Computed values

* orthorhombic Mg2SeTe (Pmn21, No. 31), Pm site ordering, fraction of unlike pairs = 50%: MACE-MPA-0 (machine-learned potential) volume 31 Å3/atom
* Mg3Zn4Se7 (R3m): PET-MAD-S 1.6 (machine-learned potential) volume 24 Å3/atom